First-principles data

When CuAl8 in I4/mmm is calculated with r2SCAN, the density is 3.36 g/cm³, the energy above competing phases is 35 meV/atom, the cohesive energy is 3.66 eV/atom and the states at Fermi level is 0.38 per eV per atom.

When LiOsAl2 in P4/mmm is calculated with r2SCAN, the density is 7.45 g/cm³, the cohesive energy is 4.62 eV/atom and the states at Fermi level is 0.206 per eV per atom.

We ran r2SCAN+rVV10 on LaSn in Cmcm and found that its density is 6.72 g/cm³, its energy above competing phases is -24 meV/atom, its cohesive energy is 4.79 eV/atom and its states at Fermi level is 0.71 per eV per atom.

When K2LiVO4 in C2/m is calculated with r2SCAN, the density is 2.77 g/cm³, the energy above competing phases is -13 meV/atom and the cohesive energy is 4.86 eV/atom.